Simulation summary

r2SCAN ΔSCF on r2SCAN+rVV10 geometries run on clean TiN(100), Cl atom (bonded to Si) of intact adsorbed SiH3Cl, coverage 0.86 per nm² (remark: its lab check passed, but had no case like this; at best metastable, as a reacted form is lower; the hole is probably overscreened in this small cell; a charge-transfer final state, so the main line may lie higher) finished: core-level Cl 2p3/2 binding energy (from the Fermi level, calibrated to one measured line) = 199.33 eV
HSE06 run on interstitial O in amorphous In-Ga-Zn oxide (In:Ga:Zn = 2:1:2), at a site where it rests at charge 0 as a peroxide ion, with O bonded to Ga at 1.88 Å, In at 2.24 Å, and O bonded to In at 2.19 Å, In at 2.24 Å (remark: a learned potential made the glass; not checked against measurements, and a related check on crystals missed; the RPA puts such levels lower in energy; one site in one model; includes a lasting rearrangement of the glass) finished: transition level below conduction band (0/-2) = 0.81 eV